Simulation summary

Formula	Method	Remark	Binding energy of the complex for neutral defects (energy cost of separating the pair) [eV]
Mo-site Re next to a Te-site O in an unsupported 2H-MoTe2 monolayer	HSE06	not checked against measurements	-0.03